Computed values

Q: What does LDA give for the (010) surface of IrTe5 (space group C2/m) (8.1 Å film)?
A: The work function is 4.89 eV.

Task: estimate the r²SCAN result for a thin (11-20)-oriented layer of intermetallic NiAuIn2 (thickness ~8 Å, Al replacing the outermost In atoms).
Answer: work function 4.42 eV

Task: estimate the PBEsol result for a thin (001)-oriented layer of strontium iridium gallium germanide SrIr4Ga2Ge4 (around 9 Å in thickness, indices relative to the ordered structure's axes, outermost Ge exchanged for Si).
Answer: work function 4.65 eV

Q: What does PBEsol give for intermetallic Mo4Cr5(110) surface (space group I4/mmm) (12.6 Å thick film)?
A: The work function is 4.71 eV.

Task: estimate the PBEsol result for the (11-20) surface plane of Zr2C (dizirconium carbide) (space group R-3m) (8.3 Å thick film).
Answer: work function 3.06 eV

Q: What does PBEsol give for intermetallic LaNiRhSn2(100) surface (space group P4/nmm) (6.6 Å thick film)?
A: The work function is 3.90 eV.

Q: What does SG4 give for the (100) surface of AuAg5Zn6 (space group C2/m) (13.5 Å film) (remark: doubtful: the k-mesh, or the interpolation on it, may be too coarse)?
A: The work function is 4.61 eV.

Task: estimate the HSE12s+SOC result for a thin (10-10)-oriented layer of barium yttrium sulfide Ba2YS3 (≈14-Å-thick layer, indices in the ordered crystal's lattice basis).
Answer: work function 2.44 eV

Q: What does HISS give for intermetallic NbMo(001) surface (space group Fd-3m) (12.8 Å thick film)?
A: The work function is 3.46 eV.

Q: What does PBEsol give for intermetallic Co4Pd2Ni(11-20) surface (space group R3m) (6.4 Å thick film)?
A: The work function is 4.61 eV.

Q: What does BEEF-vdW give for intermetallic Cu2Sn3(0001) surface (space group P6_3/mmc) (12.6 Å thick film)?
A: The work function is 4.34 eV.

Task: estimate the PBEsol result for intermetallic RuCo2Ni2Al5(11-20) surface (space group Cm) (6.1 Å thick film).
Answer: work function 4.91 eV

Task: estimate the optB88-vdW result for intermetallic TaSn(001) surface (space group P2_13) (13.5 Å thick film).
Answer: work function 4.40 eV

Task: estimate the PBEsol result for a thin (10-10)-oriented layer of palladium gold antimonide PdAuSb2 (thickness ~15 Å, Sn replacing the outermost Sb atoms).
Answer: work function 4.28 eV

Task: estimate the PBEsol result for a (100) film of TiPt3 (about 8 Å thick, with Pd for the outermost Pt).
Answer: work function 4.59 eV

Q: What does r²SCAN give for the (10-10) surface of TaWN (space group P31m) (13.5 Å film)?
A: The work function is 4.25 eV.

Task: estimate the r2SCAN+D3(BJ) result for tetragonal germanium phosphide(110) surface (5.0 Å thick film).
Answer: work function 5.03 eV

Task: estimate the LDA result for the (001) surface plane of strontium palladium antimonide SrPd2Sb (space group Pnma) (9.5 Å thick film).
Answer: work function 3.49 eV

Task: estimate the PBEsol result for intermetallic Rh2CuAl(110) surface (space group Fm-3m) (6.3 Å thick film).
Answer: work function 5.00 eV

Q: What does optB86b-vdW give for the (100) surface plane of niobium tungsten germanide NbWGe4 (space group C2/m) (12.5 Å thick film)?
A: The work function is 4.35 eV.

Q: What does HSE06 give for intermetallic Zr2NbRh(110) surface (space group P4/mmm) (7.0 Å thick film)?
A: The work function is 4.20 eV.

Q: What does MS0 give for a thin (100)-oriented layer of yttrium gold silicide Y2AuSi2 (around 10 Å in thickness, indices relative to the ordered structure's axes, outermost Y exchanged for La)?
A: The work function is 2.40 eV.

Task: estimate the r2SCAN+D3(BJ)-ATM result for intermetallic YAgAl(11-20) surface (space group P-6m2) (9.1 Å thick film) (remark: doubtful: the cells may differ in a second way, such as a distortion that only some of them made, so their differences needn't come from the stated change).
Answer: work function 3.89 eV

Q: What does TASK give for a thin (001)-oriented layer of magnesium hafnium nitride MgHf4N5 (≈9-Å-thick layer, film plane {100} in the underlying cubic frame, outermost Mg exchanged for Cd)?
A: The work function is 3.38 eV.

Q: What does PBEsol give for a thin (110)-oriented layer of intermetallic PtAl (thickness ~9 Å, Si replacing the outermost Al atoms)?
A: The work function is 4.98 eV.

Q: What does vdW-DF3-opt2 give for intermetallic Ni2AuIn2(100) surface (space group P4/mbm) (10.3 Å thick film)?
A: The work function is 4.51 eV.

Q: What does r²SCAN give for the (100) surface of Pd4Au7 (space group P-1) (9.6 Å film)?
A: The work function is 4.96 eV.

Q: What does PBEsol give for intermetallic Ru2PtNi(11-20) surface (space group R3m) (6.7 Å thick film)?
A: The work function is 4.76 eV.

Task: estimate the HSE12s result for the (10-10) surface plane of lanthanum vanadium nitride LaVN2 (space group P3_121) (6.4 Å thick film) (remark: doubtful).
Answer: work function 2.98 eV

Task: estimate the PBEsol result for intermetallic PtAu8Ag6(0001) surface (space group R-3) (11.6 Å thick film).
Answer: work function 5.05 eV

Task: estimate the SOGGA result for intermetallic Y5PdCu4(110) surface (space group P4/mmm) (9.7 Å thick film).
Answer: work function 3.19 eV

Task: estimate the r²SCAN result for intermetallic Ni2CuAl(100) surface (space group I4/mmm) (3.7 Å thick film).
Answer: work function 4.70 eV